Calculated properties

Compound  Space group  Method  Formation energy [eV per atom]
Na7LiCaAs  P4/nmm  DFT-PBE  -0.28
CrOF2  Cc  r²SCAN+U  -2.44
LiCaRh2In2  P21/m  DFT-r2SCAN  -0.44
Mn3Ru  P4/mmm  DFT-r2SCAN  -0.15
Sr3Mg3Sb4  I-43d  DFT-r2SCAN  -0.76
NaGdIn2Br6  C2  DFT-r2SCAN  -1.50
Ba2PtSi3  P6/mmm  DFT-PBE  -0.68
Ir2CoSi  Pnma  DFT-r2SCAN  -0.34
Na8Cd3S7  R3  DFT-r2SCAN  -1.09
FrAg3S2  P-3m1  HSEsol  -0.48
Rh2IrPt  P-6m2  DFT-r2SCAN  0.00
VReCo2Si2  Imm2  DFT-r2SCAN  -0.43
ludwigite-type NiCo2O2(BO3)  -  r²SCAN+U  -1.66
Ta3W4Al  Imm2  DFT-PBE  -0.04
Cr3Mn3Ga2C2  R-3m  DFT-PBE  -0.04
KCaAu2P2  P-3m1  DFT-r2SCAN  -0.77
Lu2HfH2O4  P42/nmc  r²SCAN+rVV10  -2.88
CsKAuP  Ama2  DFT-r2SCAN  -0.57
K4I3Cl  Pm-3m  DFT-PBE  -1.59
MnS3  Pnnm  DFT-PBE  -0.35
Y5Mo2O12  C2/m  r²SCAN+U  -3.34
MnFeCoNi  F-43m  DFT-PBE  0.01
ThNI  P4/nmm  DFT-r2SCAN  -2.04
Rb2SeBr2F4  I4/mmm  r²SCAN+rVV10  -1.95
ZnBe2N2  P-3m1  DFT-r2SCAN  -0.72
Ti2CdC MAX phase  -  DFT-r2SCAN  -0.63
HfIrSn  P-62c  DFT-PBE  -0.69
Li2Ag2In  P41212  DFT-r2SCAN  -0.21
NaMnO2  I-42d  r²SCAN+U  -1.84
PbLuO2F  Pnma  r²SCAN+rVV10  -2.91
K2Cu2Cd(CN)6  Cm  DFT-r2SCAN  0.07
ThCuGa  I41md  DFT-PBEsol  -0.39